Calculated properties

A neutral Ba-site vacancy in Ba$_2$CaCr$_2$O$_6$ [No. 139] (44-atom cell) was studied in r2SCAN, where its net spin magnetization integrated over the cell equals 22 Bohr magnetons and its maximum site-projected spin moment equals 2.386 Bohr magnetons. An As-for-Se substitution (site 2 of 7) in Ga$_4$GeSe$_7$ [No. 7] (1 in 28) was studied in r2SCAN, where its net spin magnetization integrated over the cell equals 1 Bohr magnetons and its maximum site-projected spin moment equals 0.365 Bohr magnetons. Within rVV10, a neutral S-site vacancy (site 2 of 3) in Mo$_3$S$_3$Se$_2$Te [No. 156] (36-atom cell) (remark: doubtful) is found to have a net spin magnetization integrated over the cell of 0.261 Bohr magnetons and a maximum site-projected spin moment of 0.078 Bohr magnetons. A Cr-for-Ge substitution in stannite copper cadmium germanium selenide [No. 121] (1 in 5) was studied in MS0, where its net spin magnetization integrated over the cell equals 2 Bohr magnetons and its maximum site-projected spin moment equals 2.675 Bohr magnetons. Within BLYP, a P-for-O substitution (6-fold site) in hexagonal yttrium(III) oxide [No. 164] (1 in 18) is found to have a net spin magnetization integrated over the cell of 1 Bohr magnetons. Cl substituting for Te in LiLuSTe [P3m1] (1 in 9) was studied in r2SCAN (remark: doubtful: the moment doesn't fit the electron count, so bands are partly filled on this k-mesh), where its net spin magnetization integrated over the cell equals 0.746 Bohr magnetons and its maximum site-projected spin moment equals 0.035 Bohr magnetons. Within PBEsol+D3(BJ), a neutral Cs-site vacancy in Br$_2$Cl$_4$Cs$_2$Te [No. 139] (36-atom cell) (remark: doubtful) is found to have a net spin magnetization integrated over the cell of 0.000 Bohr magnetons and a maximum site-projected spin moment of 0.000 Bohr magnetons. Within r2SCAN, a Lu-for-La substitution in FeLa$_2$LiO$_6$ [No. 148] (12.5% Lu) (remark: not the ground state) is found to have a net spin magnetization integrated over the cell of 12 Bohr magnetons and a maximum site-projected spin moment of 2.453 Bohr magnetons. A Nb-for-W substitution (next to 6 Se) in MoS$_2$Se$_6$W$_3$ [No. 8] (1 in 6) was studied in HSE12s (remark: doubtful), where its net spin magnetization integrated over the cell equals 0.250 Bohr magnetons and its maximum site-projected spin moment equals 0.114 Bohr magnetons. Within mBEEF, a Te-for-Cl substitution (2-fold site) in AsBrCd$_3$Cl$_2$ [No. 6] (1 in 8) is found to have a net spin magnetization integrated over the cell of 0.996 Bohr magnetons and a maximum site-projected spin moment of 0.495 Bohr magnetons. Within LDA, a Co-for-Al substitution (15-fold site) in Al$_2$Fe$_3$Si$_3$ [No. 2] (1 in 8) is found to have a net spin magnetization integrated over the cell of 2.078 Bohr magnetons and a maximum site-projected spin moment of 1.235 Bohr magnetons. Within r2SCAN, a Ni-for-Li substitution in layered lithium niobite (1 in 8) is found to have a net spin magnetization integrated over the cell of 0.999 Bohr magnetons and a maximum site-projected spin moment of 1.102 Bohr magnetons. A neutral P vacancy (site 2 of 3) in InAl4P5 [I-4m2] (50-atom cell) was studied in r2SCAN, where its net spin magnetization integrated over the cell equals 1 Bohr magnetons and its maximum site-projected spin moment equals 0.063 Bohr magnetons. A Nb-for-Ti substitution in GeHf$_2$O$_8$Ti [No. 47] (1 in 4) was studied in r2SCAN (remark: doubtful: the moment doesn't fit the electron count, so bands are partly filled on this k-mesh), where its net spin magnetization integrated over the cell equals 0.865 Bohr magnetons and its maximum site-projected spin moment equals 0.254 Bohr magnetons. S substituting for O (site 1 of 2) in Mn3B2O6 [Pnnm] (1 in 24) was studied in r2SCAN (remark: not the ground state), where its net spin magnetization integrated over the cell equals 60 Bohr magnetons and its maximum site-projected spin moment equals 4.426 Bohr magnetons. Neutral Ta on the In site in InTaO$_4$ (indium tantalate) [No. 109] (24-atom cell) was studied in MVS (remark: doubtful: the moment doesn't fit the electron count, so bands are partly filled on this k-mesh), where its net spin magnetization integrated over the cell equals 1.607 Bohr magnetons and its maximum site-projected spin moment equals 0.786 Bohr magnetons. A Ru-for-Nb substitution in orthorhombic perovskite potassium niobium oxide (1 in 8) was studied in r2SCAN, where its net spin magnetization integrated over the cell equals 3 Bohr magnetons. Within HISS, a Sc-for-Ca substitution in BaCaFeO$_6$Sr [No. 216] (1 in 4) is found to have a net spin magnetization integrated over the cell of 15 Bohr magnetons and a maximum site-projected spin moment of 2.765 Bohr magnetons. A neutral Ca-on-La antisite in Ca2LaFeO6 [R-3] (40-atom cell) was studied in PBEsol (remark: not the ground state), where its net spin magnetization integrated over the cell equals 13 Bohr magnetons and its maximum site-projected spin moment equals 2.302 Bohr magnetons. A Mg-for-Cu substitution in Cu$_3$Se$_3$Y [No. 148] (1 in 12) was studied in LDA (remark: doubtful), where its net spin magnetization integrated over the cell equals 0.000 Bohr magnetons and its maximum site-projected spin moment equals 0.000 Bohr magnetons. A neutral N-site vacancy (next to 1 Al, 2 Ga and 1 Sc) in AlGaN$_4$Sc$_2$ [No. 6] (32-atom cell) was studied in r2SCAN, where its net spin magnetization integrated over the cell equals 1 Bohr magnetons and its maximum site-projected spin moment equals 0.088 Bohr magnetons. A Se-for-Br substitution (next to 1 Ca and 2 Pb) in a sheet of Br$_6$Ca$_2$Pb (1 in 18) was studied in PBEsol, where its net spin magnetization integrated over the cell equals 1 Bohr magnetons and its maximum site-projected spin moment equals 0.363 Bohr magnetons. Within PBEsol, a Te-for-Cl substitution in Cl$_6$Cs$_2$RhTl [No. 225] (1 in 24) is found to have a net spin magnetization integrated over the cell of 1 Bohr magnetons and a maximum site-projected spin moment of 0.313 Bohr magnetons. Within rVV10, neutral Re on the Se site (site 1 of 4) in NbReSe$_8$W$_2$ [No. 44] (24-atom cell) (remark: doubtful) is found to have a net spin magnetization integrated over the cell of 0.215 Bohr magnetons and a maximum site-projected spin moment of 0.106 Bohr magnetons. A Cd-for-Ta substitution in gamma-Ba$_4$O$_9$Ta$_2$ [No. 176] (1 in 4) was studied in BLYP, where its net spin magnetization integrated over the cell equals 3 Bohr magnetons and its maximum site-projected spin moment equals 0.503 Bohr magnetons. Within rMS-RPBEl, a neutral Li self-interstitial in CrLiS$_2$ [No. 12] (32-atom cell) (remark: doubtful) is found to have a net spin magnetization integrated over the cell of 0.362 Bohr magnetons and a maximum site-projected spin moment of 2.843 Bohr magnetons. Within mBEEF, a Cr-for-Mg substitution in akimotoite (magnesium metasilicate) [No. 148] (1 in 8) is found to have a net spin magnetization integrated over the cell of 4 Bohr magnetons and a maximum site-projected spin moment of 3.764 Bohr magnetons. A Hg-for-Ag substitution (site 2 of 4) in AgVO$_3$ (silver metavanadate) [No. 1] (1 in 8) was studied in vdW-DF-cx, where its net spin magnetization integrated over the cell equals 0.993 Bohr magnetons and its maximum site-projected spin moment equals 0.284 Bohr magnetons. Within LDA, a neutral Rh-site vacancy in CoRhTi$_4$ [No. 123] (24-atom cell) (remark: doubtful) is found to have a net spin magnetization integrated over the cell of 0.000 Bohr magnetons. GeNO$_7$SiU$_2$ [No. 1] (far pair) was studied in r2SCAN, where its net spin magnetization integrated over the cell equals 6 Bohr magnetons and its maximum site-projected spin moment equals 1.575 Bohr magnetons. A Ru-for-Ag substitution in chalcopyrite silver aluminum diselenide (1 in 10) was studied in PBEsol, where its net spin magnetization integrated over the cell equals 3 Bohr magnetons and its maximum site-projected spin moment equals 1.829 Bohr magnetons. Within r2SCAN, a Cr-for-Ge substitution in GeSe$_2$ (germanium diselenide) [No. 122] (1 in 10) is found to have a net spin magnetization integrated over the cell of 2 Bohr magnetons and a maximum site-projected spin moment of 2.231 Bohr magnetons.